Calculations on a surface Ga atom (bonded to 4 O, and to F of the adsorbate; 2.2 Å below the adsorbate-free surface's top heavy atom) beside intact adsorbed SiF4 on bare, unpassivated amorphous InGaZnO4 (surface coverage 0.86 nm⁻²) with HSE06 ΔSCF on r²SCAN+rVV10 geometries (remark: its lab check passed, but had no case like this; one small patch, and a learned potential made the glass; its calibration, in a metal, may not carry over) yield a binding energy E_b of the gallium 2p3/2 level with respect to the vacuum level of the surface without adsorbates (calibrated to one measured line) of 1124.00 eV.